DFT-r2SCAN gives intermetallic Nb2MoRu (P4/mmm, No. 123) a reflectance (450 nm) of 60 %, a reflectance (550 nm) of 65 %, a reflectance (633 nm) of 68 % and a reflectance (650 nm) of 69 %.
DFT-r2SCAN predicts that YPd2GeSi (I4mm) has a reflectance (450 nm) of 39 %, a reflectance (550 nm) of 47 %, a reflectance (633 nm) of 57 % and a reflectance (650 nm) of 58 %.